DFT results

EuCo4P3 (space group P4/mmm), -2% biaxial strain parallel to (001) by HSE -> net magnetization 0.87 Bohr magnetons per atom
ScIn3S6 (space group R32), ordering with R32 symmetry, 50% of pairs unlike by GGA-PBEsol -> ΔEf -0.89 eV atom⁻¹
Cs2MnF5 (space group P4/mmm) by DFT-LDA (remark: not the ground state) -> largest atomic spin magnetic moment 3.543 μ_B, spin-orbit-induced magnetic anisotropy energy (positive for an easy axis) 0.169 meV/atom, uniaxial magnetocrystalline anisotropy constant Ku (positive for easy axis) 1.382 MJ/m³, orbital magnetic moment μL of the most magnetic species -0.024 μ_B
FePt3Ni4 (space group Immm) by vdW-DF2 -> density of electronic states g(E) within roughly 0.2 eV on either side of the Fermi level 1.081 states/eV per atom, spin polarization near the Fermi level -63.65 %, largest atomic spin magnetic moment 3.111 μ_B
Hf5N4 (space group R-3m) by GGA-PBEsol -> calculated energy gap 0.00 eV
B8 BaO, -2.4% biaxial strain parallel to (11-20) by evGW0@r2SCAN -> E_onset (α = 10 μm⁻¹) 5.060 eV, reflectance at 589 nm 11.67 %, refractive index n (λ = 589 nm) 2.038, imaginary refractive index (589 nm) 0.000, refractive index n (λ = 193 nm) 2.477, imaginary refractive index (193 nm) 0.893 [lab value: unstrained BaO (Fm-3m): refractive index = 1.98 (at 589 nm, made by fusion)]
LaTaN2O (space group Fmmm), started as Fmmm by AM05 -> mean atomic volume 13.0 Å³/atom
Sc2NiCu2 (space group I4/mmm) by HSE -> ΔEf -0.35 eV atom⁻¹